Simulation summary

crystal  symmetry  functional  result
MnAg<sub>2</sub>BaS<sub>4</sub>  No. 23  optB88-vdW  density of states N(E) averaged over approximately E<sub>F</sub> ± 0.2 eV 0.371 states/eV per atom; electron spin polarization in an energy window around E<sub>F</sub> 87.33 %; largest atomic spin magnetic moment 2.942 μ_B
BiInTe  No. 62  TASK  theoretical E<sub>g</sub> (direct) 0.778 eV